CoNiAl2 (P4/mmm, No. 123) by DFT (r2SCAN) (remark: doubtful: it includes the strain energy of another functional's geometry) => excess enthalpy over a mechanical mixture of Pm-3m NiAl and Pm-3m CoAl -11.12 meV per atom